Within rVV10, YHBrI (P6₃mc, #186) (remark: without LO-TO splitting) is found to have an ω_max(Γ) of 980 cm^-1.
KNaHg₂Br₆ (R3̄, #148) was studied in PET-MAD-S 1.6 (machine-learned potential) (remark: without LO-TO splitting), where its ω_max(Γ) equals 171 cm^-1.
Within SevenNet-l3i5 (machine-learned potential), ZnReF₆ (R3̄, #148) (remark: without LO-TO splitting) is found to have an ω_max(Γ) of 650 cm^-1.
Cd₂Hg₂ZnS₅ (Cm, #8) was studied in PET-OMAD-S (machine-learned potential) (remark: without LO-TO splitting), where its ω_max(Γ) equals 306 cm^-1.
Within MACE-MPA-0 (machine-learned potential), HfTi₃Cu₂ (P4mm, #99) (remark: without LO-TO splitting) is found to have an ω_max(Γ) of 273 cm^-1.
Within SevenNet-l3i5 (machine-learned potential), SrPdNiSb2 (P4/nmm) (remark: without LO-TO splitting) is found to have an ω_max(Γ) of 159 cm^-1.
CdSnSCl₂ (Cmcm, #63) was studied in DFT (LDA) (remark: without LO-TO splitting), where its ω_max(Γ) equals 343 cm^-1.
Pd₄CuIn (C2/m, #12) was studied in DFT (PBEsol) (remark: without LO-TO splitting), where its ω_max(Γ) equals 216 cm^-1.
Within MACE-MPA-0 (machine-learned potential), ScCr₂Ga₄ (I4/mmm, #139) (remark: without LO-TO splitting) is found to have an ω_max(Γ) of 258 cm^-1.
Within DFT (PBEsol), HfTaGe (P4/nmm, #129) (remark: without LO-TO splitting) is found to have an ω_max(Γ) of 245 cm^-1.
Within MACE-MPA-0 (machine-learned potential), BaBiBO₄ (C2/m, #12) (remark: without LO-TO splitting) is found to have an ω_max(Γ) of 1238 cm^-1.
Within DFT (PBEsol), Pb2HgS2I2 (C2/m) (remark: without LO-TO splitting) is found to have an ω_max(Γ) of 356 cm^-1.
Within rVV10, MnCoTe2 (P-4m2) (remark: doubtful; without LO-TO splitting) is found to have an ω_max(Γ) of 258 cm^-1.
TaPt₄ (I4/m, #87) was studied in PET-MAD-S 1.6 (machine-learned potential) (remark: without LO-TO splitting), where its ω_max(Γ) equals 155 cm^-1.
MoCoNi2Si5 (I-4m2) was studied in PET-OMat-S (machine-learned potential) (remark: without LO-TO splitting), where its ω_max(Γ) equals 393 cm^-1.
MgPtO3 (R3c) was studied in MACE-MPA-0 (machine-learned potential) (remark: without LO-TO splitting), where its ω_max(Γ) equals 588 cm^-1.
Within SevenNet-0 (machine-learned potential), InCrO₃ (R3̄, #148) (remark: without LO-TO splitting) is found to have an ω_max(Γ) of 621 cm^-1.
Sc₂VC₂ (C2/c, #15) was studied in DFT (PBEsol) (remark: without LO-TO splitting), where its ω_max(Γ) equals 694 cm^-1.
Within DFT (PBEsol), K₂CdGeO₄ (I4̄, #82) (remark: without LO-TO splitting) is found to have an ω_max(Γ) of 723 cm^-1.
Zr₆SnBi₂ (P6̄2m, #189) was studied in MACE-MPA-0 (machine-learned potential) (remark: without LO-TO splitting), where its ω_max(Γ) equals 213 cm^-1.
Rh5AgIn4 (P4/mmm) was studied in PET-MAD-S 1.6 (machine-learned potential) (remark: without LO-TO splitting), where its ω_max(Γ) equals 202 cm^-1.
Mg2Rh3In (P4/mmm) was studied in DFT (PBEsol) (remark: without LO-TO splitting), where its ω_max(Γ) equals 323 cm^-1.
Ti₂VO₆ (Pnnm, #58) was studied in CHGNet 0.3.0 (machine-learned potential) (remark: without LO-TO splitting), where its ω_max(Γ) equals 679 cm^-1.
VWPd4 (P4/mmm) was studied in DFT (PBEsol) (remark: without LO-TO splitting), where its ω_max(Γ) equals 281 cm^-1.
Within DFT (PBEsol), Ba₂La₄Sb₃O₂ (I4/mmm, #139) (remark: without LO-TO splitting) is found to have an ω_max(Γ) of 277 cm^-1.
Within PET-MAD-S 1.6 (machine-learned potential), BaSr₂Ca₃ (P4/mmm, #123) (remark: doubtful: it relaxed to a cell whose proportions differ from the given one's by over 8%; without LO-TO splitting) is found to have an ω_max(Γ) of 134 cm^-1.
Co₅CuGa₄ (P4/mmm, #123) was studied in DFT (PBEsol) (remark: without LO-TO splitting), where its ω_max(Γ) equals 276 cm^-1.
Zr₅NbC₅ (C2/m, #12) was studied in SevenNet-0 (machine-learned potential) (remark: without LO-TO splitting), where its ω_max(Γ) equals 619 cm^-1.
Within PET-OMat-S (machine-learned potential), Sc₅ZrRh₄ (P4/mmm, #123) (remark: without LO-TO splitting) is found to have an ω_max(Γ) of 331 cm^-1.
TiNb3C2N2 (I4/mmm) was studied in PET-OMat-S (machine-learned potential) (remark: without LO-TO splitting), where its ω_max(Γ) equals 563 cm^-1.
Within MEAM (force field), Pd₄Cu₅ (Immm, #71) (remark: without LO-TO splitting) is found to have an ω_max(Γ) of 205 cm^-1.
Within PET-OMAD-S (machine-learned potential), CdSbSe₂I (C2/m, #12) (remark: without LO-TO splitting) is found to have an ω_max(Γ) of 201 cm^-1.